MACE-MPA-0 (machine-learned potential) run on ordered NiGe₀.₂₅Si₀.₇₅ (space group R3, no. 146), biaxial ε∥ = -1.5%, (11-20) plane finished: ΔE vs. the undeformed cell = 4.221 meV per atom, mean in-plane normal stress in the tension-positive convention = -3.871 GPa
PET-OMAD-S (machine-learned potential) run on Na3ScCl6 (space group P21/c), -2.4% biaxial strain in the (001) plane, other dimensions held finished: ΔE vs. the undeformed cell = 5.281 meV per atom, mean in-plane normal stress in the tension-positive convention = -1.603 GPa
DFT (PBEsol) run on lanthanum scandium nitride La₃Sc₂N₅ (space group C2/m, no. 12), +1.5% (001) biaxial strain, out-of-plane dimension fixed finished: ΔE vs. the undeformed cell = 6.727 meV per atom, mean in-plane normal stress in the tension-positive convention = 4.711 GPa
DFT (PBEsol) run on KAgBr2 (space group P-3m1), -0.75% biaxial strain in the (0001) plane finished: ΔE vs. the undeformed cell = 0.489 meV per atom, mean in-plane normal stress in the tension-positive convention = -0.345 GPa
r2SCAN meta-GGA run on chalcopyrite zinc tin antimonide, biaxial ε∥ = +2.4%, (001) plane finished: ΔE vs. the undeformed cell = 7.761 meV per atom, mean in-plane normal stress in the tension-positive convention = 1.593 GPa
r²SCAN+D3(BJ) run on Bi2Sb4Te9 (space group P-3m1), -4.5% biaxial strain in the (0001) plane, other dimensions held finished: ΔE vs. the undeformed cell = 43.93 meV per atom, mean in-plane normal stress in the tension-positive convention = -4.985 GPa
MACE-MPA-0 (machine-learned potential) run on Te (tellurium) (space group Pm-3m, no. 221), biaxial ε∥ = -1.5%, (110) plane finished: ΔE vs. the undeformed cell = 2.067 meV per atom, mean in-plane normal stress in the tension-positive convention = -0.679 GPa
GFN1-xTB (tight binding) run on indium gallium nitride InGa₂N₃ (space group Cm, no. 8), biaxial ε∥ = -2%, (100) plane finished: ΔE vs. the undeformed cell = 5.341 meV per atom, mean in-plane normal stress in the tension-positive convention = -3.054 GPa